TiIrGe (space group Pnma)
functional: r2SCAN meta-GGA
shear modulus: 82 GPa
Young's modulus E: 217 GPa

NdNi2Sn2 (space group P4/nmm)
functional: r2SCAN meta-GGA
calculated density: 8.40 g/cm3
formation energy ΔE_cp relative to the most competing phases: -26 meV per atom
total density of states (TDOS) at E_F: 0.57 per eV per atom

CrO6PdSb (space group P42nm)
functional: HSE06 hybrid DFT
theoretical smallest direct gap: 2.12 eV

AlGeO2(01-12) (space group R-3m)
functional: r2SCAN meta-GGA
surface energy γ: 0.9 J/m2

HgP2 (space group P43212)
functional: HSE06 hybrid DFT
theoretical smallest direct gap: 1.91 eV
theoretical energy gap including spin-orbit interaction: 1.80 eV

GePdSb (space group P21/c)
functional: r2SCAN meta-GGA
magnetic moment per atom: 0.0 μB per atom

PRh3Sc (space group I4mm)
functional: r2SCAN meta-GGA
E_f: -0.9 eV atom⁻¹

Ni2TaTe3 (space group P21/m)
functional: r2SCAN+rVV10
average volume per atom: 23 Å³/atom

Mn2Te3O8 (space group C2/c)
functional: r2SCAN meta-GGA
calculated density: 5.06 g/cm3
formation energy ΔE_cp relative to the most competing phases: 25 meV per atom
cohesive energy per atom: 4.17 eV atom⁻¹

Cu2K2Te5 (space group Cmcm)
functional: r2SCAN meta-GGA
average volume per atom: 30 Å³/atom

Bi3HfZr2(010) (space group Cmcm)
functional: r2SCAN meta-GGA
hydrogen adsorption energy calculated with the r²SCAN functional: -0.964 eV

Cu2NZr4 (space group Fd-3m)
functional: HSE06 hybrid DFT
calculated density: 7.24 g/cm3
formation energy ΔE_cp relative to the most competing phases: 7 meV per atom